DFT results

Calculations on BaPH (R3m) with HSE06+D3 yield a formation energy per atom of -0.9 eV/atom.
With Boltzmann equation in r2SCAN+U, we obtain for MgFeTi4O10 (Amm2) an off-diagonal share of the phonon thermal conductivity at 300 K in an r2SCAN+U BTE calculation of 9.79 % and a mean phonon Γ/ω at 300 K (r2SCAN+U BTE) of 2.99 %.
Calculations on ZrMn6Sn6 (P6/mmm) with r2SCAN meta-GGA yield a photon-energy span of the hyperbolic band of 0.00 eV, a CIE 1976 a,b chroma of 2, a CIELAB lightness of 78.8, a colour coordinate a* of -1, a b* of 2 and a minimum principal-axis plasma energy ħω_p,min of 1.65 eV.
Calculations on Pd3Tl2Sb (Cmcm) with r2SCAN meta-GGA yield a net spin moment of 0.0 μB per atom.
With r2SCAN, with independent particles, we obtain for LiGdSb2 (P4/nmm) a k_film(365 nm) of 2.23 and a film n at 365 nm of 2.68.
With r2SCAN meta-GGA, we obtain for V4Ru5Zn (R-3m) a bulk elastic modulus of 254 GPa.
Calculations on LiYMo2O8 (I-4) with an independent-particle absorption spectrum (r2SCAN, shifted to HSE06's gap) yield a calculated absorption onset relative to the band gap of 0.11 eV, a 589 nm birefringence of 0.078 and a refractive index at a wavelength of 589 nm of 2.15.
Calculations on CuC2S2O6F6 (P-1) with r2SCAN+U+rVV10 yield a formation energy per atom of -1.5 eV/atom.
With r2SCAN meta-GGA, we obtain for Hf2Mo2C3 (C2/m) a D_calc of 10.91 g/cm3, a decomposition energy (negative if stable) of 43 meV/atom, an atomisation energy per atom of 7.32 eV/atom and a D(EF) of 0.39 per eV per atom.
Calculations on Sc2ZrN3 (I4/mmm) with r2SCAN, at 300 K with vibrations yield a vibrationally corrected r²SCAN volume at 300 K of 11.70 Å³/atom.
Calculations on Hg2ZnS3 (Imm2) with r2SCAN+rVV10 yield a calculated band gap Eg of 0.5 eV.
Calculations on the (001) surface of Sc2AlSi (Amm2) with r2SCAN meta-GGA yield a γ_surf of 1.1 J/m².
Calculations on SnSiO4 (I-4) with HSE06 hybrid DFT yield a κph at 300 K along the most thermally conductive direction, from the BTE at the HSE06 level of 2.92 W/m-K.
Calculations on RbThF5 (P21/c) with PBE0 yield a formation energy per atom of -4.0 eV/atom.
With r2SCAN meta-GGA, we obtain for CrSBr (F-43m) a rigidity modulus of 22 GPa and a Young's modulus of elasticity of 55 GPa.
Calculations on InBr2 (Pnna) with phonons at Γ and the response to a field (r2SCAN+rVV10) yield an ε_static as supplied to AMSET of 12.8 and an effective POP energy of 12 meV.